{"compound": "Mg3Nb6O11", "space_group": "P-3m1, No. 164", "system": "lithium substituting for magnesium (4-fold site), 1/9 substitution", "method": "DFT (PBEsol)", "substitution energy E_sub [eV]": 0.77}
{"compound": "H5K3Mn", "space_group": "I4/mcm, No. 140", "system": "neutral hydrogen vacancy (1-fold site), 36-atom supercell", "method": "r2SCAN meta-GGA", "remark": "not the ground state", "average displacement of first-nearest-neighbor atoms away from the defect site [Å]": 0.194, "maximum atomic displacement in the host lattice [Å]": 0.410}